Bi5SbSe9, two-dimensional crystal
functional: PET-MAD-S 1.6 (machine-learned potential)
remark: doubtful: the cell and its end members may not have kept one structure
mixing enthalpy ΔH_mix with respect to Bi2Se3 and Sb2Se3 in the same 2D structure: -1.205 meV/atom